crystal; theory; remark; result
a-Al0.405Mg0.36Si0.135Ti0.1Ox; DFT (r2SCAN); a learned potential made the glass; ΔEf -3.032 eV/atom
a-Ge–Sb–S (19 at.% Ge, 8 at.% Sb and 73 at.% S); a learned potential; -; "mass density 2.672 g/cm³; atomic number density 34.28 atoms/nm³; average coordination number 2.481"
amorphous Si31S43Se26; r2SCAN with HSE06's shift; "a learned potential made the glass; this method failed a lab check: Tauc gap, between like materials"; calculated optical gap E_opt from Tauc extrapolation 3.01 eV
amorphous zinc gallium indium oxide (Zn0.67Ga0.2In0.13O1.165); r2SCAN with HSE06's shift; a learned potential made the glass; refractive index (633 nm) 2.044
a-As–Sb–S (8 at.% As, 60 at.% Sb and 32 at.% S); r2SCAN+rVV10; a learned potential made the glass; "mass density 5.106 g/cm³; elastic modulus 26.1 GPa; average coordination number 2.78; bond length (mean) 2.683 Å; energy of formation -0.0246 eV/atom"
a-Hf0.59Ti0.24Ta0.17Ox; r2SCAN+rVV10; a learned potential made the glass; "mass density 7.995 g/cm³; elastic modulus 137 GPa; avg. CN of cations 6.28; bond length (mean) 2.054 Å; energy of formation -3.49 eV/atom"
amorphous titanium germanium oxide (Ge/(Ti+Ge) = 0.39); r2SCAN+rVV10; a learned potential made the glass; "mass density 3.973 g/cm³; elastic modulus 94.1 GPa; avg. CN of cations 5.03; bond length (mean) 1.882 Å; energy of formation -2.66 eV/atom"
amorphous As50Te30Se20; r2SCAN with HSE06's shift; "a learned potential made the glass; this method failed a lab check: Tauc gap, between like materials"; calculated optical gap E_opt from Tauc extrapolation 0.907 eV
amorphous Nb77Si23 oxide; DFT (r2SCAN); a learned potential made the glass; total dielectric constant (electronic + ionic) 17.3
amorphous Fe–Mo–W–B alloy (62 at.% Fe, 10 at.% Mo, 8 at.% W and 20 at.% B); DFT (r2SCAN); a learned potential made the glass; "mass density 8.987 g/cm³; average coordination number 12.2; bond length (mean) 2.532 Å; energy of formation 0.102 eV/atom"
amorphous Zr–Ca alloy (72 at.% Zr and 28 at.% Ca); DFT (r2SCAN); a learned potential made the glass; "mass density 4.574 g/cm³; average coordination number 12.0; bond length (mean) 3.375 Å; energy of formation 0.239 eV/atom"
a-Si0.55Y0.36Al0.09Ox; hybrid DFT (HSE06); a learned potential made the glass; calculated bandgap energy with band tails included 5.84 eV